Relaxed structures from a DFT study of a free-standing (112) film of 6 cation layers cut from tetragonal (P42/nmc) HfO2; indexed on a 3.6 × 3.6 × 5.2 Å cell, bare

They can include metastable forms, forms that only their symmetry keeps from distorting, and reference structures, such as a clean host or a free molecule. Many lattices were held, and may come from another functional. Learned potentials proposed many of the starting structures, and made any amorphous part.

A film (12 Hf and 24 O atoms), relaxed in r2SCAN+rVV10:
36
Lattice="5.0421 0 0 0 7.2123 0 0 0 24.3" pbc="T T F"
O 1.745 2.119 6.99
O 4.203 4.992 7.229
Hf 2.638 0.566 7.814
Hf 2.718 3.782 7.759
O 1.781 5.877 7.8
O 4.014 2.205 7.866
Hf 0.096 5.512 8.896
O 4.258 0.089 9.014
O 1.281 3.705 9.277
O 1.689 0.888 9.525
Hf 5.006 2.072 9.588
O 3.769 4.012 9.663
O 0.92 5.751 10.915
O 3.833 1.715 11.176
Hf 2.279 4.179 11.196
O 3.371 5.987 11.402
Hf 2.262 0.438 11.489
O 1.202 2.43 11.573
O 3.724 3.837 12.726
Hf 4.783 5.83 12.81
O 0.849 0.281 12.897
Hf 4.8 2.089 13.104
O 1.313 4.553 13.124
O 3.441 0.518 13.385
O 1.248 2.257 14.637
Hf 2.486 4.195 14.712
O 4.21 5.381 14.774
O 3.803 2.563 15.023
O 1.739 6.178 15.286
Hf 2.618 0.755 15.404
O 1.493 4.063 16.434
O 4.304 0.392 16.497
Hf 0.197 2.486 16.541
Hf 0.118 5.702 16.485
O 1.683 1.277 17.071
O 4.267 4.149 17.31

A film (12 Hf and 24 O atoms), relaxed in r2SCAN+rVV10:
36
Lattice="5.0421 0 0 0 7.2123 0 0 0 24.3" pbc="T T F"
O 1.685 2.095 6.996
O 4.148 4.965 7.228
Hf 2.582 0.542 7.815
Hf 2.661 3.758 7.761
O 1.727 5.852 7.803
O 3.956 2.181 7.865
Hf 0.04 5.487 8.896
O 4.207 0.066 9.008
O 1.225 3.682 9.28
O 1.637 0.865 9.527
Hf 4.952 2.047 9.585
O 3.713 3.986 9.663
O 0.865 5.73 10.915
O 3.785 1.685 11.175
Hf 2.224 4.158 11.196
O 3.317 5.965 11.397
Hf 2.207 0.416 11.493
O 1.152 2.407 11.577
O 3.673 3.815 12.722
Hf 4.728 5.807 12.807
O 0.795 0.257 12.902
Hf 4.745 2.064 13.103
O 1.264 4.538 13.124
O 3.385 0.493 13.385
O 1.193 2.238 14.636
Hf 2.432 4.175 14.714
O 4.158 5.358 14.771
O 3.747 2.541 15.02
O 1.687 6.156 15.292
Hf 2.561 0.736 15.403
O 1.436 4.042 16.435
O 4.25 0.372 16.494
Hf 0.141 2.465 16.539
Hf 0.061 5.681 16.483
O 1.629 1.259 17.071
O 4.207 4.128 17.304
